ωB97X-D3(BJ) run on gaseous Zr(OMe)4(SMe2)⁻, doublet, anion of: (dimethyl sulfide)tetramethoxozirconium (remark: more diffuse functions might bind the anion more; the ion is at best metastable) finished: min. Zr-O distance (centre to ligand) = 2.008 Å, longest center-to-ligand Zr–O distance = 2.039 Å, Zr–S interatomic distance = 2.794 Å, smallest angle between two Zr–O bonds at the same Zr atom = 92 degrees, θ_max(O–Zr–O) = 162 degrees, minimum O-Zr-S angle = 79 degrees
r2SCAN run on ZrO2 (space group P21/c), baddeleyite-type, a < b < c setting, β = 99°, fully relaxed uniaxial tension in the [001] direction finished: smallest zirconium–oxygen separation at maximum stress between atoms that were neighbours at zero strain = 2.03 Å, length of the longest original Zr–O bond at the stress maximum = 2.50 Å, minimum O–O distance at maximum stress among atoms that are neighbors in the unstrained crystal = 2.59 Å, longest O–O bond length at peak stress (bonds as defined in the unstrained crystal) = 2.63 Å